Computed values

When a (010)-cut slab of CoFe₃Mn (about 8 Å thick (on the ordered crystal's own axes), with Pt for the outermost Mn) is calculated with HISS (remark: doubtful), the workfunction is 4.76 eV.
When a nanosheet of silicon telluride (space group P3̄1m, No. 162) (2 layers) is calculated with r²SCAN+rVV10, the workfunction is 4.73 eV.
When Ga₂Mg₆N (space group Fm3̄m, No. 225) is calculated with PBEsol, the softest optical mode frequency at q = 0 (negative if unstable) is 79.39 cm-1.
When the (001) surface of ScTi3 (space group Cmcm) (7.0 Å film) is calculated with r2SCAN, the average DOS within approximately ±0.2 eV of the Fermi level is 1.729 states/eV per atom.